Crystal  Space group  Case  Theory  Remark  Result
V₄GaC₂  #63  Ga-site In, site fraction 1/6  SevenNet-l3i5 (machine-learned potential)  -  substitution energy 1.47 eV
Mg2YGe2  I4/mmm  La substituting for Y, 1 in 5  r2SCAN meta-GGA  -  density of states within about 0.4 eV of the Fermi level 0.385 states/eV per atom
ordered Ba₀.₇₅Ca₀.₂₅RuO₃  #38  -  r2SCAN meta-GGA  doubtful: it includes the strain energy of another functional's geometry  energy of mixing from CaRuO3 and BaRuO3 in the Pnma structure 16.59 meV/atom
Y₂TaPd₉  #123  -  r²SCAN+rVV10+SOC  -  density of states within about 0.4 eV of the Fermi level 0.174 states/eV per atom
1T-PtS2  P-3m1  Nb substituting for Pt, 1 in 9  r2SCAN meta-GGA  -  net spin moment of the cell 1 μB; largest spin moment on one atom 0.610 μB
Ni3Au2CuSn6  P-31m  neutral Ni-on-Au antisite, 36-atom cell  r2SCAN meta-GGA  -  mean outward shift of the defect site's first shell of neighbours -0.122 Å; largest shift of a host atom 0.154 Å
(112̄0)-oriented ordered Mg₀.₂₅Zn₀.₇₅Se₀.₇₅Te₀.₂₅ surface  #160  8.2 Å thick film  HISS+SOC  -  ionization potential 6.29 eV
gadolinium vanadate  -  thin (100)-oriented layer, thickness of about 7 Å, with substitution of the outermost O by S  EV93  -  largest spin moment on one atom 6.752 μB
KCaBrI2  P21/m  -  r²SCAN+D3(BJ)  doubtful: it includes the strain energy of another functional's geometry  formation energy -2.11 eV/atom
Mg₆ZnGa  #38  neutral Mg vacancy (site 2 of 4), 32-atom simulation cell, with respect to the elemental phases  r2SCAN meta-GGA  -  formation energy 0.52 eV
NpSi  Cmcm  (001) surface, 17.0 Å film  HISS  -  calculated band gap 0.00 eV
(010)-oriented RuAgO₄ surface  #2  9.6 Å thick film  r²SCAN+D3(BJ)-ATM  -  density of states within about 0.2 eV of the Fermi level 0.324 states/eV per atom